DFT results

We ran PBE0-D3(BJ)//ωB97X-D3(BJ) on the dissociation of AlFI into AlF and I in the gas phase (remark: not checked against measurements) and found that its bond dissociation energy at 0 K is 1.64 eV.
We ran ωB97M-V//ωB97X-D3(BJ) on the removal of AsH3 from gaseous NbF5(AsH3) to leave NbF5 (remark: not checked against measurements) and found that its bond dissociation energy at 0 K is 0.36 eV.
We ran ωB97M-V//ωB97X-D3(BJ) on the gas-phase dissociation Hnacnac → CH3NC(CH3)CHCCH3 + NHMe (parent molecule: N,N'-dimethyl-2,4-pentanediimine (enamine)) (remark: not checked against measurements) and found that its bond dissociation energy at 0 K is 4.44 eV.
We ran r2SCAN-D4//ωB97X-D3(BJ) on the gas-phase dissociation GeMe3(tBu) → GeMe3 + tBu (remark: not checked against measurements) and found that its bond dissociation energy at 0 K is 2.73 eV.